Simulation summary

Meep, on r2SCAN gives TaWB2 in Pmc21, #26 a dense-line contrast of the mask of 96.2 % and a mask's best-focus shift between two pitches of 5.6 nm. Meep, on r2SCAN+rVV10 predicts that MgRhBi in I4/mmm, #139 has a dense-line contrast of the mask of 93.1 % and a mask's best-focus shift between two pitches of 8.7 nm. Meep, on r2SCAN gives hcp Co in P63/mmc a dense-line contrast of the mask of 95.1 % and a mask's best-focus shift between two pitches of 11.9 nm. Meep, on r2SCAN predicts that ThAu2Sn in P63/mmc, #194 has a dense-line contrast of the mask of 93.8 % and a mask's best-focus shift between two pitches of 8.0 nm.